With r2SCAN, we obtain for the (10-11) surface of rhombohedral Pt2Ag3 (No. 166) (4.8 Å thick film) a density of states within about 0.2 eV of the Fermi level of 0.458 states/eV per atom. Calculations on monoclinic Mo3WReS9Te (No. 8) with MACE-MPA-0 (machine-learned potential) (remark: doubtful: it includes the strain energy of another functional's geometry) yield a formation energy of -0.69 eV/atom. With PBEsol, we obtain for La3Co2In4 (P3) a density of states within about 0.4 eV of the Fermi level of 0.823 states/eV per atom. Calculations on Cd substituting for Al in In3AlAsSb3 (P3m1) (1 in 4) with PET-MAD-S 1.6 (machine-learned potential) yield a substitution energy of 0.15 eV.